Calculated properties

Crystal & Space group & Case & Method & Remark & Result \\
\hline
monoclinic hafnium(IV) oxide & P2₁/c & interstitial As (Asᵢ) & r²SCAN with HSE06 band edges & a lower state may be missing & upper limit of the stable charge-state range 5 e; minimum stable charge state -3 e \\
vapor-phase elimination of atomic H from CF₃OCH₃ to give CF₃OCH₂ & - & parent molecule: methyl trifluoromethyl ether & CCSD(T)//ωB97X-D3(BJ) & not checked against measurements & bond dissociation energy at 0 K 4.28 eV \\
gallium dangling bond back-bonded to three arsenic atoms near the interface of Al₂O₃ with the (110) surface of In₀.₅Ga₀.₅As & - & 1.1 Å into the In₀.₅Ga₀.₅As from interface 1, its upper (110) face against Al₂O₃ & r2SCAN & one site in one model; a charge may be bound only by the small cell; the same calculation in HSE06 failed its lab check on Si and SiC & U_eff (q = 0) -0.09 eV \\
bare RuAl(110) & - & surface Ru atom (bonded to 6 Al and 4 Ru, and to Br of the adsorbate; 0.1 Å above the adsorbate-free surface's top heavy atom; one of 2 alike) beside reacted HBr (split into Br (on Al and Ru) and H (on Ru)), coverage 1.00 per nm² & RPBE ΔSCF on r²SCAN+rVV10 geometries & its lab check passed, but had no case like this; other products may be lower & Ru 3d5/2 CLS relative to the substrate component 0.01 eV \\
adsorbate-free Rh(111) & - & surface Rh atom (bonded to 9 Rh, and to N of the adsorbate; 0.3 Å above the adsorbate-free surface's top heavy atom; one of 2 alike) beside intact adsorbed Ta(NMe2)5, adsorption density 1.01 nm⁻² & r²SCAN ΔSCF on r²SCAN+rVV10 geometries & its lab check passed, but had no case like this; at best metastable, as a reacted form is lower & binding energy of the Rh 3d5/2 photoemission line (zero at the Fermi level, calibrated using one measured line) 307.07 eV; Rh 3d5/2 CLS relative to the substrate component -0.15 eV; initial-state contribution to the Rh 3d5/2 core-level shift relative to the substrate peak -0.32 eV; final-state (screening) contribution to the Rh 3d5/2 binding energy shift from the substrate line 0.17 eV \\
wurtzite AlN with Ca on 25% of the cation sites and Hf on 25% of the cation sites & - & stress-free, one quasi-random Al24Ca12Hf12N48 cell & r²SCAN+rVV10 & not checked against measurements & unit-cell parameter a 3.415 Å; c lattice parameter 5.144 Å \\
reaction TiBr4(g) + 7/3 [AlI3]2(g) + 7/2 H2(g) → TiAl(s) + 1/6 AlBr3(g) + 7/2 AlBrI2(g) + 7 HI(g) & - & - & RPBE//rev-vdW-DF2 & this method missed its lab check, putting depositions too far uphill & ZPE-uncorrected reaction energy (electronic energies only) 7.80 eV; ΔrG at 200 °C, pi = 1 bar for every gas 4.46 eV; ΔrG at 300 °C, pi = 1 bar for every gas 3.84 eV; ΔrG at 400 °C, pi = 1 bar for every gas 3.23 eV \\
C-type yttrium sesquioxide & - & B atom occupying an O lattice site (B_O) & HSE06 & the host's gap may be too narrow & (0/-) CTL above the VBM 4.40 eV; (0/-) CTL below the CBM 1.25 eV \\
hexagonal gallium mononitride & - & Fe–vacancy complex (Fe_Ga–V_Ga), charge -3, spin 5/2, about C1 symmetry, nucleus: Ga with 4 N at 1.93 to 1.96 Å, 3.18 Å from the atom with the most spin & r²SCAN on HSE06 geometries & - & ⁶⁹Ga nuclear quadrupole coupling eQV_zz/h -7.73 MHz; atomic spin population (Voronoi partitioning) 0.010 electrons \\
exchange reaction TaF₅(g) + AlCl₃(g) → TaClF₄(g) + AlCl₂F(g) & - & - & collision-limit rate theory on PW6B95-D3(BJ)//ωB97X-D3(BJ) & not checked against measurements; no saddle was found, and the real rate may be far lower; the pair may be trapped as a complex & base-10 logarithm of an upper limit to the limiting high-pressure rate constant k∞ in cm³ molecule⁻¹ s⁻¹ at 100 °C -9.8; base-10 logarithm of an upper limit to the limiting high-pressure rate constant k∞ in cm³ molecule⁻¹ s⁻¹ at 200 °C -9.7; base-10 logarithm of an upper limit to the limiting high-pressure rate constant k∞ in cm³ molecule⁻¹ s⁻¹ at 300 °C -9.7; base-10 logarithm of an upper limit to the limiting high-pressure rate constant k∞ in cm³ molecule⁻¹ s⁻¹ at 400 °C -9.6 \\
gas-phase ion-pair formation e⁻ + AlMe2(dmp) → AlMe(dmp)⁺ + CH3⁻ + e⁻ & - & dmp: 3-dimethylaminopropyl & r²SCAN-D4//ωB97X-D3(BJ) & not checked against measurements & 0 K thermochemical limit for the reaction 8.28 eV \\
oxidative attack of H₂O₂ on the Ga–Sb bond of the GaCl₂(H₂O)–SbH₂ cluster model of GaSb in water & - & multistep oxidation in 1 M etchant with 3 extra explicit solvent waters & B3LYP-D4/C-PCM & this method missed its lab check; B3LYP-D4 and ωB97M-V disagree, so the saddle may be misplaced; the metal has fewer neighbors than in many solids, so may react far more easily than its film; the metal may hold too few waters; ωB97M-V's barriers on metals are below measured ones & increase in Gibbs energy at 25 °C across the pair of points setting the barrier in ωB97M-V 71.6 kJ/mol \\
HCl-mediated Si–N bond cleavage in the Si(OH)₃-NHSiH₃ cluster model of SiN_x in water & - & associative route in 1 M pre-associated etchant with 3 extra explicit solvent waters & DLPNO-CCSD(T)/CBS//B3LYP-D4 plus ωB97M-V/SMD solvation & this method missed its lab check; the change with temperature is unreliable; ωB97M-V's Si-N barriers are far below those from measured etch rates & log10 of the pseudo-first-order Eyring rate constant per bond in s⁻¹ at 80 °C and 1 mol/L preassociated etchant 5.7 \\
bond scission of adsorbed CHNH₂ that gives CNH₂* and H* on copper (111) & - & - & rev-vdW-DF2 & - & breaking C-H bond distance at the TS 1.57 Å; ν_imag of the transition state (magnitude, slab frozen) 860 cm^-1; Bader charge on the adsorbate in the transition state (net) -0.34 e; ΔZPE‡ (forward) -0.17 eV \\
the gas-phase dissociative ionization e⁻ + MgCl(OMe) → Mg(OMe)⁺ + Cl + 2 e⁻ & - & - & PBE0-D3(BJ)//ωB97X-D3(BJ) & not checked against measurements & 0 K thermochemical limit for the reaction 12.15 eV \\
Au₂TiAl & Fm3̄m & relaxed using the r2SCAN functional & r²SCAN + Boltzmann transport with a constant mean free path & this method missed its lab check; the lattice has imaginary phonons at 295 K in one or more functionals & Hall carrier density at 295 K from the absolute value of the average Hall coefficient 1.62 ×10²² cm⁻³; Hall-effect mobility at 295 K per nm of carrier mean free path 2.88 cm²/(V s) \\
gas-phase fragmentation of the SiH₃(OCH₂CF₃)⁻ anion to SiH₃⁻ and neutral OCH₂CF₃ & - & - & ωB97M-V//ωB97X-D3(BJ) & not checked against measurements; the ion is at best metastable & dissociation energy at 0 K 2.61 eV \\
gas-phase ion-pair formation e⁻ + SiCl2(NMe2) → SiCl(NMe2)⁺ + Cl⁻ + e⁻ & - & - & ωB97M-V//ωB97X-D3(BJ) & not checked against measurements & 0 K thermochemical limit for the reaction 7.63 eV \\
Ta-on-Mo substitutional defect in suspended monolayer 2H-MoS₂ subjected to 4% equibiaxial tension & - & - & r²SCAN+rVV10 & such values missed their lab check & (0/-) CTL above the VBM 0.44 eV; (0/-) CTL below the CBM 0.44 eV; position of the 0/-1 defect transition level relative to E_vac -5.46 eV \\
carbon & Fd3̄m & Ca substitutional (Ca_C), q = -2, n_def = 1 × 10²⁰ cm⁻³, no scattering by free carriers & r²SCAN + T-matrix and Boltzmann transport & this method missed its lab check on dopants that give free carriers & mean defect-induced phonon scattering rate at 4 THz 960 ns⁻¹; mean defect-induced phonon scattering rate at 6 THz 31 ns⁻¹; mean defect-induced phonon scattering rate at 8 THz 29 ns⁻¹; mean defect-induced phonon scattering rate at 12 THz 75 ns⁻¹; mean defect-induced phonon scattering rate at 16 THz 160 ns⁻¹; mean defect-induced phonon scattering rate at 24 THz 140 ns⁻¹ \\
a-InGaZnO₄ cooled at a rate of 270 × 10¹² K/s & - & O atom (bonded to 3 In and 1 Ga at 1.86 to 2.23 Å), no defects, quench #1 & LAK on r²SCAN geometries & such values missed their lab check; a learned potential made the glass & electric quadrupole coupling constant C_Q of the O-17 nucleus 1.65 MHz \\
C54 TiSi2 & Fddd & Pt on Ti's site next to a vacancy of Ti, in the lowest form on its migration path & PBEsol & a rival form or path lies close; not checked against measurements & relaxation volume -5.7 Å^3 \\
Hf₀.₅Zr₀.₅O₂ + 6.25 at.% Y (cation basis), orthorhombic Pbca, antipolar, with 1.56% of O sites empty to balance the dopant charge & - & 0% biaxial strain relative to the polar phase's (111) plane, lowest-energy orientation for this phase, one Hf₁₅Zr₁₅Y₂O₆₃ SQS cell & r²SCAN+rVV10 & not checked against measurements & total energy difference with respect to the Pca2_1 ferroelectric film -12.7 meV per formula unit \\
intermediate in the aqueous cleavage of the Ti-N bond of Ti(OOH)(OH)2-NHTi(OH)3 (a cluster model of titanium nitride in peroxide) by H2O2 (keeping its O-O bond) & - & 3 further explicit waters, etchant at 1 mol/L, a path on which the metal first binds the new group; at this point: with the bond whole and a new group other than water on the metal & ωB97M-V/SMD//B3LYP-D4 & - & WBI of the Ti–N bond to the leaving group 0.50; IAO atomic charge at the Ti centre 1.45 e; IAO partial charge of the leaving nitrogen atom -0.94 e \\
unsupported 2-cation-layer (100) slab cleaved from ferroelectric o-ZrO₂ (Pca21) & - & polar c direction, relaxed lateral lattice parameters, as-cut area basis, both faces bare & r²SCAN+rVV10 & not checked against measurements; the film left that phase as it relaxed, and what it became depends on the search & surface excess energy per unit area relative to the parent crystal, averaged over both sides 1.019 J/m^2; energy above the bulk monoclinic (P21/c) polymorph 853.4 meV per cation; magnitude of the vacuum-level step across the film 0.00 eV \\
non-crystalline Si₃N₄ with 4.3 surface NH₂ and 4.3 surface NH per square nanometer & - & reaction Mo(CO)6 → Mo(CO)5* + CO at a full inhibitor layer of acetic acid (bound by AcOH + NH2* → C2H3O2* + NH3; 4.3 per nm²), less one molecule per cell,, 1.16 nm² periodic slab, gas held at 10 Pa & transition-state theory on r²SCAN+rVV10 & not checked against measurements; its edge-sharing tetrahedra may be unusually reactive; one patch of a glass that a learned potential made; the slab has a lower form; with estimated vibrations & base-10 logarithm of the Arrhenius A factor for reaction from the adsorbed precursor state in s⁻¹ at 250 °C 12.0; common logarithm of the forward reaction rate coefficient (per second, from the adsorbed state) at 250 °C 0.8 \\
reaction Ir(EtCp)(cod)* → Ir(cyclo[C(CHCH3)CHCHCHCH])(cod)* + H* on Si-terminated IrSi(011) (axes b < a < c) & - & cod: 1,5-cyclooctadiene & RPBE//rev-vdW-DF2 & the barrier may be too low, as DFT didn't follow the whole path; the barrier may be far too high, as the path may not begin at the reactant's lowest pose; the reactant is unbound in this method, so this means little & Ea from the adsorbed reactant 0.35 eV \\
the reaction SiH2Br* → SiH2* + Br* on Si-terminated ZrSi2(021) (axes c < a < b) & - & - & harmonic transition-state theory on RPBE//rev-vdW-DF2 & - & log10 k_fwd (s⁻¹) at 200 °C 6.4; log10 k_fwd (s⁻¹) at 300 °C 7.5; log10 k_fwd (s⁻¹) at 400 °C 8.3; log10 of the reverse rate constant in s⁻¹ at 300 °C, per site at unit coverages 3.2 \\
quartz (silicon(IV) oxide) & P3₂21 & Y atom occupying a Si lattice site (Y_Si), charge 0, spin 1/2, about C1 symmetry, nucleus: Y with 6 O at 2.02 to 2.88 Å, part of the defect, 2.59 Å from the atom with the most spin & HSE06 & - & atomic spin population (Voronoi partitioning) -0.005 electrons; s-orbital spin population in the atom's PAW sphere -0.001 electrons; PAW-sphere p spin population of the atom -0.002 electrons; Nd↑ − Nd↓ in the atom's PAW sphere -0.005 electrons \\
one Mo atom on free-standing pristine graphene sheet under 2% biaxial tension & - & adatom binding site, substrate supercell of 72 atoms & r²SCAN+rVV10 & - & Φ (atom side) 4.20 eV \\
reaction Al(CH3CH(CH2)CH3)3* → Al(CH3CH(CH2)CH3)2* + CH3CH(CH2)CH3* on Al-terminated θ-CuAl2(001) precovered with 1.6 acac per nm² & - & 1.83 nm² cell, acac: acetylacetonate & rev-vdW-DF2 & this method missed its lab check on clean surfaces' barriers; only an estimate, as no saddle converged & Ea from the adsorbed reactant 0.35 eV; saddle-point energy with respect to the gaseous reactant -0.59 eV \\
amorphous In-Ga-Zn-O (In:Ga:Zn = 4:1:1) & - & In atom (neighbours O at 2.11, 2.14, 2.16, 2.20, 2.22 and 2.40 Å; nearest metal In at 3.16 Å; 2.77 Å from the defect) at interstitial H (charge 0; as H on metal; nearest metals Zn at 1.7 Å, In at 2.7 Å, In at 2.7 Å, In at 2.8 Å and In at 3.0 Å) & LAK on r²SCAN geometries & a learned potential made the glass; the isotropic part lacks core polarization; this form is never the stable one in HSE06 & Fermi contact term for ¹¹⁵In -50.7 MHz; smallest-magnitude eigenvalue of the In-115 hyperfine matrix -50.0 MHz; principal value of A(¹¹⁵In) with the second-largest magnitude -50.7 MHz; ¹¹⁵In HFCC (largest-magnitude principal component) -51.5 MHz \\